First-principles data

Q: What does r²SCAN+U give for orthorhombic NaV₂F₆ (space group Pmn2₁)?
A: The density is 3.46 g/cm³ and the energy above competing phases is 16 meV/atom.

Q: What does r2SCAN give for tetragonal Zr₅FeAl₂ (space group I4/mcm)?
A: The density is 5.82 g/cm³, the energy above competing phases is 76 meV/atom, the cohesive energy is 5.30 eV/atom and the states at Fermi level is 0.85 per eV per atom.

Q: What does PBE give for tetragonal LaRuP (space group P4/nmm)?
A: The density is 6.76 g/cm³, the energy above competing phases is 47 meV/atom, the cohesive energy is 5.84 eV/atom and the states at Fermi level is 0.17 per eV per atom.

Task: estimate the r²SCAN+rVV10 result for stannite Cu₂CdGeSe₄ (space group I-42m).
Answer: density 5.73 g/cm³, energy above competing phases 2 meV/atom and cohesive energy 3.46 eV/atom
Experimentally, it has a density of 5.707 g/cm³ (stannite, 300 K, X-ray).

Task: estimate the r2SCAN result for MgNi5 (space group F-43m).
Answer: density 7.39 g/cm³, energy above competing phases 123 meV/atom, cohesive energy 4.12 eV/atom and states at Fermi level 1.14 per eV per atom

Task: estimate the r2SCAN result for NaBaFeF5 (space group I4/mmm).
Answer: density 4.54 g/cm³, energy above competing phases 111 meV/atom and cohesive energy 4.63 eV/atom

Q: What does r2SCAN give for hexagonal Nb₃VS₆ (space group P6₃22)?
A: The density is 4.87 g/cm³, the energy above competing phases is -49 meV/atom, the cohesive energy is 5.58 eV/atom and the states at Fermi level is 0.04 per eV per atom.

Task: estimate the r2SCAN result for CuAuTe2 (space group Pmm2).
Answer: density 8.53 g/cm³, energy above competing phases 104 meV/atom, cohesive energy 2.95 eV/atom and states at Fermi level 0.36 per eV per atom

Q: What does r²SCAN+U give for inverse spinel NiCo₂O₄ (space group P4₁22)?
A: The density is 5.90 g/cm³ and the energy above competing phases is 36 meV/atom.
Experiment gives NiCo2O4 (spinel, Fd-3m) a density of 5.99 g/cm³ (powder, theoretical (X-ray) density).

Q: What does PBE give for Mg3RuP2 (space group Pn-3m)?
A: The density is 3.75 g/cm³, the energy above competing phases is 333 meV/atom, the cohesive energy is 3.29 eV/atom and the states at Fermi level is 0.47 per eV per atom.

Task: estimate the r2SCAN result for CsBiF6 (space group R-3).
Answer: density 5.06 g/cm³, energy above competing phases -128 meV/atom and cohesive energy 3.44 eV/atom

Q: What does r2SCAN give for monoclinic Ni₃O₂(OH)₄ (space group C2/m)?
A: The density is 4.60 g/cm³, the energy above competing phases is 33 meV/atom and the cohesive energy is 4.16 eV/atom.
Experiment gives Ni3O2(OH)4 (phase not stated) a density of 3.91 g/cm³ (powder, X-ray density from hexagonal layer-structure cell, X-ray diffraction).